[RPBE] N diffusing along the (10-12)[1-210] STGB of hcp Ru (remark: the same calculation in r2SCAN missed its lab check): migration barrier of the interstitial N (along [1-210]) = 0.68 eV, migration barrier of the interstitial N (along [10-1-1]) = 1.76 eV
[GGA-PBEsol] N diffusion along the Σ5 (210)[001] symmetric tilt grain boundary in bcc W (remark: the same calculation in r2SCAN missed its lab check): migration barrier of the interstitial N (along [001]) = 0.95 eV, migration barrier of the interstitial N (along [1-20]) = 1.92 eV